Within DFT-r2SCAN, ZnO is found to have a calculated smallest direct gap of 1.245 eV. As measured, it has a band gap of 3.37 eV (wurtzite, bulk).
Within GFN1-xTB (tight binding), SiC (space group P3m1) (-1.5% biaxial strain parallel to (10-10)) is found to have an effective mass of electrons of 0.60 m0. Measurements on unstrained SiC (alpha, wurtzite, P63mc) find an electron mass of 0.6 m_e (300 K).